compound & functional & nearest-neighbour Al–Al distance [Å] \\
\hline
the Σ3 (111)[1-10] symmetric tilt grain boundary in fcc Al & DFT-r2SCAN & 2.82 \\